PET-OMat-S (machine-learned potential) predicts that a neutral vacant Ni site in UNi$_{4}$Sn (F$\bar{4}$3m, cubic) (24-atom host supercell, chemical potentials taken from the elemental phases) has an E$_{form}$ of 1.19 eV.